Calculated properties

With DFT (LDA), we obtain for MnTe (11-20) [P63/mmc, #194] (thickness t = 4.0 Å) (remark: doubtful) a net moment of 1.17 μB per atom.
Calculations on the (110) surface of MnCoNi2 [Pmmm] (8.1 Å film) with DFT-PBEsol (remark: not the ground state; doubtful) yield a net moment of 1.58 μB per atom.
With optB86b-vdW, we obtain for MnCo [Pm-3m, #221] a net moment of 2.00 μB per atom.
Calculations on RuFe2Ni [P4/mmm] with DFT-PBE yield a net moment of 1.79 μB per atom.
With optB88-vdW, we obtain for Sr2LaRuO6 [R-3, #148] a net moment of 0.30 μB per atom.
Calculations on a (001) surface slab of HfNi4As2 (thickness ≈ 8 Å, indices referred to the ordered cell, Co substituted for the outermost Ni) with DFT-PBE yield a net moment of 0.40 μB per atom.
With r2SCAN+rVV10, we obtain for VSnSe4 [P2/m, #10] a net moment of 0.18 μB per atom.
With DFT-PBEsol, we obtain for FeMo3 [Fm-3m, #225] a net moment of 0.49 μB per atom.
With r2SCAN+rVV10, we obtain for NaFeF3 (110) [Cmcm, #63] (thickness t = 12.1 Å) a net moment of 0.80 μB per atom.
Calculations on the (10-10) surface of CdCoO2 [R-3m] (5.3 Å film) with DFT-r2SCAN yield a net moment of 0.70 μB per atom.
With HSE03, we obtain for rutile MnF2 (001) (thickness t = 9.9 Å) (remark: not the ground state) a net moment of 1.67 μB per atom.
With DFT-PBEsol, we obtain for SrMn2As2 (11-20) [P-3m1, #164] (thickness t = 5.9 Å) (remark: not the ground state) a net moment of 1.09 μB per atom.